HfNbRh₆ (space group P6̄m2), Ru atom occupying a Rh lattice site (site 2 of 2), 1 in 18 | GGA-PBEsol | mean density of states in a window of roughly ±0.4 eV centred on E_F 0.848 states/eV per atom
La₄RuIr (space group Cmmm), (1 0 0) facet, 14.1 Å film | GGA-PBEsol | E_surf 0.77 J/m^2
Y₂Ni₂Sn, thin (010)-oriented layer, about 11 Å thick, with Pd for the outermost Ni | r²SCAN | vacuum work function 3.78 eV
NaInGe (space group F4̄3m) | LDA | mean density of states in a window of roughly ±0.4 eV centred on E_F 0.099 states/eV per atom
ZnTe (space group P6₄22) | mTASK | calculated largest energy gap near the Fermi level 1.535 eV | calculated HOMO-LUMO gap 1.535 eV [measured: ZnTe (zincblende, F-43m): band gap 2.3 eV]
LiYbS₂ (space group R3̄m), Cl atom occupying a S lattice site, 1 in 14 | HSE (remark: doubtful: it includes the strain energy of another functional's geometry) | substitution energy -2.40 eV
In2Ga2Al3As7 (space group Cm), neutral As vacancy (site 2 of 7), 56-atom cell | r²SCAN (remark: doubtful: the moment doesn't fit the electron count, so bands are partly filled on this k-mesh) | total spin magnetic moment of the cell 0.778 μB | highest spin moment of any atom 0.080 μB
SrB2PtO6 (space group R-3) | SevenNet-0 (machine-learned potential) | formation enthalpy -2.06 eV atom⁻¹
B2PAs (space group I-42d), (110) surface, 6.6 Å film | GGA-PBEsol | calculated E_g^dir 0.898 eV
HfTi₄NbN₆ (space group P4mm), neutral Nb-on-Ti antisite defect (site 1 of 4), 48-atom cell | TM | mean density of states in a window of roughly ±0.4 eV centred on E_F 0.405 states/eV per atom
Cd₂SeTe (space group I4̄2d), (1 1 0) facet, 6.7 Å film | HSE | calculated band gap E_g 2.25 eV
Sr2Au2Bi (space group Cmmm), (110) surface, 13.5 Å film | GGA-PBEsol | E_surf 0.87 J/m^2
Zr₂N (space group P3̄m1), (101̄0) facet, 14.1 Å film | GGA-PBEsol | vacuum work function 3.12 eV
Ba₂VS₄ (space group I4/mmm), (1 0 0) facet, 11.5 Å film | GGA-PBEsol | vacuum work function 4.16 eV
ThCr2Si2-type GdIr₂Si₂, (1 0 0) facet, 4.0 Å film | GGA-PBEsol (remark: not the ground state) | magnetic moment per atom 1.45 μB per atom
In4PAs2Sb (space group P-4m2), neutral Sb interstitial, 32-atom cell, from the pure elements | r²SCAN (remark: doubtful) | formation energy 3.17 eV